Calculated properties

ZnAl2SeTe3 (space group P1) (uniaxial strain ∥ [001]: -1.5%) was studied in DFT (PBEsol), where its static k value equals 10.7.
CsRbCaH4 (space group I4mm) was studied in PBEsol+D3(BJ), where its static k value equals 8.8.
KGaH4 (potassium gallium hydride) (space group F-43m) was studied in DFT (r2SCAN), where its static k value equals 6.2.
beta-gallium oxide (under biaxial strain of -2.4% in the (100) plane) was studied in DFT (PBEsol), where its static k value equals 11.7. Measurements on unstrained Ga2O3 (β, monoclinic, C2/m) find a static permittivity of 10.
Ag2ZnCl4 (space group I-42m) was studied in DFT (r2SCAN), where its static k value equals 6.7.
Within DFT (PBEsol), Cs3TlF4 (space group R3m) is found to have a static k value of 8.9.
Within DFT (LDA), Pb2BO3Br (space group P321) is found to have a static k value of 12.2.
Cs3AsO4 (cesium arsenate) (space group P6_3) (keeping the Tl3AsO4 lattice) was studied in DFT (PBEsol), where its static k value equals 6.6.
Mg3ZnSe4 (space group R-3m) was studied in DFT (PBEsol) (remark: doubtful), where its static k value equals 26.1.
Na2TlBiIBr5 (space group P1) was studied in DFT (r2SCAN), where its static k value equals 12.0.
Within DFT (PBEsol), Be3ZnS3Te (space group R3m) is found to have a static k value of 8.7.
Within DFT (r2SCAN), NaICl2 (space group P6_3/mmc) is found to have a static k value of 7.2.
Within DFT (PBEsol), ScGaO2Se (space group P4mm) (remark: doubtful) is found to have a static k value of 14.7.
Within DFT (r2SCAN), Cs3KRb2Au3Cl3 (space group Cm) is found to have a static k value of 5.7.
KRb3SeSO6 (space group P3m1) was studied in r2SCAN+D3(BJ), where its static k value equals 6.0.
Within DFT (PBEsol), AlRhF6 (space group R-3) (uniaxial strain ∥ [1-100]: -1.5%) is found to have a static k value of 5.3.
Within DFT (PBEsol), CsK2BiF6 (space group R3) is found to have a static k value of 6.8.
CaPbF6 (space group Fm-3m) (at 8 GPa) was studied in BLYP, where its static k value equals 6.7.
Li2ZnGeS4 (space group I-42m) (keeping the Li2ZnGeSe4 lattice) was studied in DFT (r2SCAN), where its static k value equals 9.3.
Within DFT (r2SCAN), RbAuSe2O8 (space group P-1) is found to have a static k value of 6.5.
Within DFT (PBEsol), Fr2AgScBr2Cl4 (space group I4/mmm) is found to have a static k value of 11.0.
Na5LiCl3Br3 (space group P1) was studied in DFT (PBEsol), where its static k value equals 4.1.
Within DFT (PBEsol), K3RbGe2As4 (space group Cm) (-2% uniaxial strain along [100]) (remark: doubtful) is found to have a static k value of 12.5.
Within DFT (PBEsol), La3YS6 (space group P3m1) (-1% biaxial strain in the (11-20) plane) is found to have a static k value of 19.3.
Within DFT (r2SCAN), Li2Al2SSe3 (space group C2) is found to have a static k value of 6.8.
MgBeGe2P4 (space group I-4) (keeping the MgBeSi2P4 lattice) was studied in DFT (r2SCAN), where its static k value equals 10.7.
NaCdPO4 (sodium cadmium phosphate) (space group I-4) ((100)-plane biaxial strain: +3%, cell clamped out of plane) was studied in DFT (r2SCAN), where its static k value equals 5.9.
Within DFT (PBEsol), Mg4SSe3 (space group Pm-3m) (uniaxial strain ∥ [001]: -1.5%) is found to have a static k value of 19.2.
Ca2CdSeO6 (space group R3) (on the lattice of Ca2CdTeO6) was studied in DFT (PBEsol), where its static k value equals 19.4.
Within DFT (r2SCAN), Zn2PBr (space group I-42d) (uniaxial strain ∥ [001]: -0.5%) is found to have a static k value of 12.8.
AgInGeSe4 (space group I-4) was studied in DFT (r2SCAN), where its static k value equals 10.6.
ZnBiInS4 (space group Imma) was studied in DFT (PBEsol) (remark: doubtful), where its static k value equals 19.0.